Crystal & Space group & Case & Functional & Remark & Result \\
\hline
solid C12H27S3Sb (SMILES CC(C)(C)[S][Sb]([S]C(C)(C)C)[S]C(C)(C)C) & - & molecular crystal, space group P63, 2 formula units per primitive cell, an ordered model of a disordered crystal & r²SCAN-D4//rev-vdW-DF2 & the same calculation in rev-vdW-DF2 missed its lab check on differences between like compounds; melting and decomposition are ignored & log10 vapour pressure (Pa) at 25 °C -0.9; log10 vapour pressure (Pa) at 100 °C 2.8; log10 vapour pressure (Pa) at 150 °C 4.6; log10 vapour pressure (Pa) at 200 °C 5.9; temperature for a sublimation pressure of 1 Torr 356 K \\
reaction AlH3(N(CH3)3)* → AlH2(N(CH3)3)* + H* on Al-terminated RuAl(100) precovered with 1.9 dmbd per nm² & - & 1.61 nm² cell, dmbd: 2,3-dimethylbutadiene & r²SCAN+rVV10//rev-vdW-DF2 & the same calculation in rev-vdW-DF2 missed its lab check on clean surfaces' barriers; the clean surface's cell may differ in width & TS energy shift, covered minus clean surface, gas-referenced 0.36 eV \\
Ti2CN & I41/amd & Be migration by the interstitial mechanism, an ordered alloy & PBEsol on r²SCAN geometries & not checked against measurements & energy barrier for migration parallel to [100] 1.86 eV; activation energy for migration in three dimensions 1.99 eV; solution energy at the highest saddle point, relative to bulk Be 5.09 eV \\
CoSi & P213 & B20 structure, in shear on (001) along [110], other stresses relaxed & DFT (r2SCAN) & - & separation of the neighboring cobalt atoms pulled apart most when sheared to 17.5% strain 3.046 Å; separation of the neighboring cobalt atoms pulled apart most when sheared to 21% strain 3.125 Å; separation of the neighboring cobalt atoms pulled apart most when sheared to 24.5% strain 3.245 Å \\
an O vacancy with added F near the interface of amorphous La2O3 on amorphous SiO2 & - & 3.1 Å into the amorphous La2O3 from interface 1 & hybrid DFT (HSE06) & one site in one model & M$_{tot}$ (spin) for charge state -1 0.00 Bohr magnetons; d$_{min}$ of the F atom (bond to La, q = -1) 2.363 Å; q$_{IAO}$(F), charge state -1 -0.49 e; largest local magnetic moment by Hirshfeld analysis, on La, charge state -1 0.12 Bohr magnetons \\
cubic ceria & - & silver-on-cerium substitution & hybrid DFT (HSE06) & less sure for a partly filled d or f shell; r2SCAN misplaces the host's 4f levels; the host's gap may be too narrow & (4+/2+) defect level above the top of the valence band 1.02 eV; (4+/2+) defect level below the bottom of the conduction band 2.61 eV; (2+/−) defect level above the top of the valence band 1.54 eV; (2+/−) defect level below the bottom of the conduction band 2.09 eV; (−/3−) defect level above the top of the valence band 1.91 eV; (−/3−) defect level below the bottom of the conduction band 1.72 eV \\
one Pd adatom at the triangular-microfaceted B step of the Cu(111) surface & - & - & transition-state theory on PBEsol with r²SCAN+rVV10's prefactor & the same calculation in r2SCAN+rVV10 missed its lab check on barriers & hopping rate per path for step descent at 25 °C 0.062 s⁻¹; hopping rate per path for step descent at 100 °C 28 s⁻¹; hopping rate per path for step descent at 250 °C 31000 s⁻¹; hopping rate per path for step descent at 400 °C 1.5e+06 s⁻¹ \\
restructured bare β-Si$_3$N$_4$(0001) surface & - & one impact of a neutral 5 eV H atom, incident along the normal, aimed at a point 0.1 Å from the highest Si atom, on a line that passes 0.10 Å from Si 0.6 Å below the top and 1.66 Å from N at the top, slab at 0 K, depths below the host's highest atom, negative above it & r²SCAN molecular dynamics & one trajectory, not a mean & lattice kinetic energy of the slab at time 0.3 fs 0.00 eV; lattice kinetic energy of the slab at time 2.3 fs 0.00 eV; lattice kinetic energy of the slab at time 4.3 fs 0.00 eV; lattice kinetic energy of the slab at time 6.4 fs 0.02 eV; lattice kinetic energy of the slab at time 7.6 fs 0.12 eV; lattice kinetic energy of the slab at time 10.1 fs 0.48 eV \\
Y-substituted polar orthorhombic HfO$_2$ with Y on 6.25% of cation sites and 1.56% of the O sites vacant to compensate it & - & (111) film at +1% biaxial strain, one quasi-random Hf30Y2O63 cell, uniform polarization reversal with the polar and spacer layers swapping roles & r²SCAN+rVV10 & - & mean distance moved by the anions relative to the cations 0.511 Å; anion effective charge Z$_{eff}$ averaged over its displacement -1.94 e \\
M-phase (P21/c) ZrO$_2$ (-111) film with 3 layers of metal ions and vacuum on both sides & - & with 4 H2O taken up on each face per 44 Å² cell & r²SCAN+rVV10 & not checked against measurements; some molecules are loosely bound and turn easily; sensitive to the arrangement of H & deviation of the cation interplanar spacing d_2,3 from its bulk value (planes indexed from the higher-vacuum-level surface) 0.0 % \\
splitting of adsorbed SiCl$_4$ into adsorbed SiCl$_3$ and one chlorine adatom on Si-terminated Mo$_3$Si(110) with silicon predeposited at an areal density of 5.9 atoms/nm² & - & 1.35 nm² cell & harmonic transition-state theory on r²SCAN+rVV10//rev-vdW-DF2 & the same calculation in rev-vdW-DF2 missed its lab check on clean surfaces' barriers & 200 °C forward rate constant, log10(k/s⁻¹) -0.6; 300 °C forward rate constant, log10(k/s⁻¹) 1.6; 400 °C forward rate constant, log10(k/s⁻¹) 3.2; log10 of the reverse rate constant in s⁻¹ at 300 °C, per site at unit coverages 3.4; reactive sticking coefficient at 300 °C (log10) -10.7 \\
bare AlN(10-10) surface & - & ordered monolayer of the thiol C4H10S (R-SH → RS* + H*, R = butyl, H* on a surface anion), 2.59 molecules per nm², 2 per cell & BEEF-vdW on rev-vdW-DF2 geometries & this kind of calculation missed its lab check; such changes were mostly too negative & Φ$_{coated}$ − Φ$_{uncoated}$ (step in E$_{vac}$ at zero band bending) -0.75 eV \\